DFT results

Crystal  Symmetry  Functional  Remark  ΔHf [eV atom⁻¹]
ScPt2Zn2Ga2  #166  hybrid DFT (HSE06)  doubtful: it includes the strain energy of another functional's geometry  -0.77
HfZr2Ru3Co3Al3  #44  DFT (PBEsol)  -  -0.63
scheelite-type CsTcO4  I41/a  DFT (r2SCAN)  -  -1.92
Zr2FeSi2  #127  DFT (LDA)  doubtful: it includes the strain energy of another functional's geometry  -0.83
Ba6Zn6Ge3SnSi2  #189  PET-MAD-S 1.6 (machine-learned potential)  -  -0.58
Cs2PtF4BrCl  #107  hybrid DFT (HSE06)  -  -1.93
Ba2V2Ni2As3P  #5  DFT (PBEsol)  -  -0.80
Ta2RuNiSi2  #160  optB86b-vdW  doubtful: it includes the strain energy of another functional's geometry  -0.42